Computed values

HISS gives Zn3AuNi2 (P4/mmm, No. 123) (at the lattice parameters of Ni2AuCu3) (remark: without LO-TO splitting) a highest zone-center phonon frequency of 255 cm⁻¹.
OFR2 predicts that GaAlAu2S4 (I-4, No. 82) has a formation energy of -0.5 eV per atom.